Simulation summary

We ran r²SCAN on PbPd2O4 (I41/a) and found that its net magnetization is 0.0 μB/atom. When VPd₁₂ (No. 204) is calculated with r²SCAN, the net magnetization is 0.0 μB/atom. We ran r²SCAN on Nb6InC4 (Cmcm) and found that its net magnetization is 0.0 μB/atom. We ran r²SCAN+U on Ni15Ti4O24 (P-3m1) and found that its net magnetization is 0.4 μB/atom. We ran r²SCAN+rVV10 on AsTe (No. 225) and found that its net magnetization is 0.0 μB/atom. We ran B3LYP on Cu₂InBS₄ (No. 82) and found that its net magnetization is 0.0 μB/atom. When double perovskite Ba₂SmSbO₆ is calculated with r²SCAN+rVV10 (remark: 4f moments left out), the net magnetization is 0.0 μB/atom. We ran r²SCANh on Ba₄Ti₁₁O₂₆ (No. 1) and found that its net magnetization is 0.0 μB/atom. We ran r²SCAN on MoCoSi (No. 62) and found that its net magnetization is 0.3 μB/atom. We ran r²SCAN on Sc₆Bi₅Te (No. 12) and found that its net magnetization is 0.0 μB/atom. When TiVGaN (No. 164) is calculated with r²SCAN, the net magnetization is 0.0 μB/atom. We ran HSE06 on orthorhombic dysprosium indate (remark: 4f moments left out) and found that its net magnetization is 0.0 μB/atom.